hybrid DFT (HSE06) predicts that a sheet of NbMoS2Se2 has a DOS within ~0.4 eV of EF of 0.349 states/eV per atom.